First-principles data

With DFT-r2SCAN, we obtain for Mn diffusion along the Σ7 (21-30)[0001] symmetric tilt grain boundary in hcp Ru (remark: this method missed its lab check) a segregation energy from its most stable site in bulk Ru (negative if bound) of -0.72 eV.